{"compound": "Ir5Ni3", "space_group": "I-4m2", "system": "-2.4% biaxial strain in the (001) plane", "method": "LDA", "DOS within ~0.2 eV of EF [states/eV per atom]": 1.479}
{"compound": "MnNi6Zr", "space_group": "No. 123", "method": "r2SCAN+rVV10", "DOS within ~0.2 eV of EF [states/eV per atom]": 0.684, "spin polarization near the Fermi level [%]": -47.76, "maximum atom-resolved spin moment [μ_B]": 3.762}
{"compound": "Co4Ni5Pt", "space_group": "Amm2", "method": "PBEsol", "DOS within ~0.2 eV of EF [states/eV per atom]": 1.082, "spin polarization near the Fermi level [%]": -67.90, "maximum atom-resolved spin moment [μ_B]": 1.753}
{"compound": "1T-platinum diselenide", "method": "HSE06+D3(BJ)", "DOS within ~0.2 eV of EF [states/eV per atom]": 0.066}
{"compound": "HfVMo2N2", "space_group": "Amm2", "method": "v2-sregTM", "DOS within ~0.2 eV of EF [states/eV per atom]": 0.686}
{"compound": "AgLi4", "space_group": "No. 87", "system": "in the Au4Ag lattice", "method": "r²SCAN", "DOS within ~0.2 eV of EF [states/eV per atom]": 0.374}
{"compound": "Ta3B2", "space_group": "P4/mbm", "system": "-4.5% biaxial strain in the (110) plane, other dimensions held", "method": "rSCAN", "DOS within ~0.2 eV of EF [states/eV per atom]": 0.236}
{"compound": "Al4MnNi2Ru", "space_group": "No. 123", "method": "HSE06", "DOS within ~0.2 eV of EF [states/eV per atom]": 0.254, "spin polarization near the Fermi level [%]": -9.19, "maximum atom-resolved spin moment [μ_B]": 3.641}
{"compound": "Nb2SiC", "space_group": "P63/mmc", "system": "+2% biaxial strain in the (0001) plane, other dimensions held", "method": "OFR2", "DOS within ~0.2 eV of EF [states/eV per atom]": 0.349, "energy difference ΔE with respect to the unstrained lattice [meV/atom]": 14.09, "mean in-plane stress σ∥ (positive = tensile) [GPa]": 8.189}
{"compound": "MoW6", "space_group": "No. 12", "system": "12 GPa", "method": "WC", "DOS within ~0.2 eV of EF [states/eV per atom]": 0.485}
{"compound": "2H-TaS2", "space_group": "P63/mmc", "system": "-1.2% uniaxial strain along [1-100]", "method": "HSEsol+SOC", "DOS within ~0.2 eV of EF [states/eV per atom]": 0.514}
{"compound": "Ir2MgSn2", "space_group": "No. 164", "method": "r2SCAN+SOC", "DOS within ~0.2 eV of EF [states/eV per atom]": 0.402}
{"compound": "Sb2SrV", "space_group": "No. 166", "method": "rVV10", "DOS within ~0.2 eV of EF [states/eV per atom]": 0.967, "average Fermi velocity [10⁵ m/s]": 2.111, "spin polarization near the Fermi level [%]": 70.33, "maximum atom-resolved spin moment [μ_B]": 1.595}
{"compound": "ditungsten boride", "space_group": "No. 140", "system": "6 GPa", "method": "r2SCAN-L", "DOS within ~0.2 eV of EF [states/eV per atom]": 0.556}
{"compound": "CuIn5Pd4", "space_group": "No. 156", "system": "biaxial ε∥ = +1%, (0001) plane", "method": "r²SCAN", "DOS within ~0.2 eV of EF [states/eV per atom]": 0.412, "energy difference ΔE with respect to the unstrained lattice [meV/atom]": -0.152, "mean in-plane stress σ∥ (positive = tensile) [GPa]": 0.206}
{"compound": "zirconium disilicide", "space_group": "No. 180", "method": "HSE06", "DOS within ~0.2 eV of EF [states/eV per atom]": 0.313}
{"compound": "AgAs2Bi3Te2", "space_group": "No. 115", "method": "optPBE-vdW", "DOS within ~0.2 eV of EF [states/eV per atom]": 0.344}
{"compound": "CuInIrTi", "space_group": "No. 216", "system": "biaxial ε∥ = +0.8%, (111) plane", "method": "r²SCAN", "DOS within ~0.2 eV of EF [states/eV per atom]": 0.795, "average Fermi velocity [10⁵ m/s]": 3.105, "energy difference ΔE with respect to the unstrained lattice [meV/atom]": 1.596, "mean in-plane stress σ∥ (positive = tensile) [GPa]": 2.150}
{"compound": "MoB", "space_group": "I41/amd", "system": "-4.5% uniaxial strain along [001]", "method": "PBEsol", "DOS within ~0.2 eV of EF [states/eV per atom]": 0.329, "energy difference ΔE with respect to the unstrained lattice [meV/atom]": 34.48, "uniaxial stress σ (positive in tension) [GPa]": -25.02}
{"compound": "Fe3Mn3Ni2Pt2", "space_group": "No. 99", "system": "3 GPa", "method": "GAM", "DOS within ~0.2 eV of EF [states/eV per atom]": 0.664, "spin polarization near the Fermi level [%]": -36.33, "maximum atom-resolved spin moment [μ_B]": 3.774}
{"compound": "NbPtTe4", "space_group": "No. 10", "method": "PBEsol", "DOS within ~0.2 eV of EF [states/eV per atom]": 0.640}
{"compound": "CoMn2Sn", "space_group": "No. 216", "system": "20 GPa", "method": "PBEsol", "DOS within ~0.2 eV of EF [states/eV per atom]": 0.946, "average Fermi velocity [10⁵ m/s]": 1.089, "spin polarization near the Fermi level [%]": 95.74, "maximum atom-resolved spin moment [μ_B]": 2.578}
{"compound": "FeP2S4", "space_group": "No. 12", "method": "PBEsol", "DOS within ~0.2 eV of EF [states/eV per atom]": 0.435, "G_Hill [GPa]": 47.21, "Young's modulus E in the Hill approximation [GPa]": 106.2, "Poisson's ratio (Hill)": 0.125, "longitudinal acoustic velocity (polycrystalline average) [km s⁻¹]": 5.477, "polycrystalline shear wave velocity [km s⁻¹]": 3.585}
{"compound": "Cu2PtTe6", "space_group": "No. 162", "method": "PBEsol", "DOS within ~0.2 eV of EF [states/eV per atom]": 0.471}
{"compound": "SrAu2", "space_group": "P6/mmm", "method": "vdW-DF", "DOS within ~0.2 eV of EF [states/eV per atom]": 0.294, "average Fermi velocity [10⁵ m/s]": 8.680, "G_Hill [GPa]": 15.06, "Young's modulus E in the Hill approximation [GPa]": 41.09, "elastic constant C11 [GPa]": 89.57, "elastic constant C12 [GPa]": 69.02}
{"compound": "body-centered cubic silver", "system": "2 GPa", "method": "rVV10", "DOS within ~0.2 eV of EF [states/eV per atom]": 0.286, "average Fermi velocity [10⁵ m/s]": 13.77}
{"compound": "CSiTiW", "space_group": "No. 160", "system": "biaxial ε∥ = -1.2%, (0001) plane", "method": "r²SCAN", "DOS within ~0.2 eV of EF [states/eV per atom]": 0.743, "average Fermi velocity [10⁵ m/s]": 3.955, "energy difference ΔE with respect to the unstrained lattice [meV/atom]": 2.498, "mean in-plane stress σ∥ (positive = tensile) [GPa]": -2.288}
{"compound": "Ag2AlBaS4", "space_group": "No. 121", "method": "HISS", "DOS within ~0.2 eV of EF [states/eV per atom]": 0.325}
{"compound": "La2Zn5Sn3", "space_group": "P-4m2", "system": "on the lattice of La2Zn5Ga3", "method": "r2SCAN+SOC", "DOS within ~0.2 eV of EF [states/eV per atom]": 0.278}
{"compound": "Fe4PtNi", "space_group": "P6/mmm", "system": "-2% biaxial strain in the (0001) plane", "method": "LDA", "DOS within ~0.2 eV of EF [states/eV per atom]": 1.336, "spin polarization near the Fermi level [%]": 30.12, "maximum atom-resolved spin moment [μ_B]": 1.601}
{"compound": "CaMgPt4", "space_group": "F-43m", "method": "PBEsol", "DOS within ~0.2 eV of EF [states/eV per atom]": 0.817}
{"compound": "As2NbSn2Ti", "space_group": "No. 99", "method": "PBEsol", "DOS within ~0.2 eV of EF [states/eV per atom]": 0.331}